First-principles data

hydroxylated m-HfO₂(001) at a bridging OH coverage of 7.6 nm⁻², surface Hf atom (bonded to 6 O, and to N of the adsorbate; 1.0 Å below the adsorbate-free surface's top heavy atom) beside reacted ZrCp(NMe2)3 (turned into C11H24N3Zr (with H from the slab, on Hf and O)), coverage 0.95 per nm² by r2SCAN+rVV10 (remark: other products may be lower) -> shortest bond length Hf-O 2.05 Å, longest bond length Hf-O 2.28 Å, bond length Hf-N (to the adsorbate) 2.37 Å